Simulation summary

| formula | system | method | remark | quadrupole coupling C_Q of ⁶⁷Zn [MHz] |
|---|---|---|---|---|
| amorphous InGaZnO4 | Zn atom (bonded to 5 O; 2.54 Å from the defect) at an O vacancy holding two H (charge 0; as two H on metals; the missing O was bonded to 3 In and 1 Ga; nearest metals Ga at 1.7 Å, In at 2.1 Å, In at 2.3 Å, In at 2.6 Å and Zn at 3.4 Å) | HSE06 on r²SCAN geometries | such values missed their lab check; a learned potential made the glass | 5.5 |